Computed values

unsupported (001) nanosheet comprising 5 cationic layers of orthorhombic Pca21-HfO2, polar axis ∥ c, adsorbate-free, P+ and P− faces refer to the as-cut slab | HSE06 on r²SCAN+rVV10 geometries (remark: not checked against measurements) | total energy of the corresponding bulk phase relative to the bulk m-phase (P21/c) 72.4 meV per cation